{"formula": "Ga4Cu3ScY2", "sg": "P-4m2, #115", "xc": "r2SCAN", "ε2 at 3 eV excluding the intraband (Drude) term": 10, "ε2 at 5 eV excluding the intraband (Drude) term": 8.0}
{"formula": "CaPtAu", "sg": "Imma", "xc": "r2SCAN", "ε2 at 0.5 eV excluding the intraband (Drude) term": 46, "ε2 at 0.75 eV excluding the intraband (Drude) term": 54, "ε2 at 1 eV excluding the intraband (Drude) term": 59, "ε2 at 1.25 eV excluding the intraband (Drude) term": 34, "ε2 at 1.5 eV excluding the intraband (Drude) term": 26, "ε2 at 2 eV excluding the intraband (Drude) term": 16}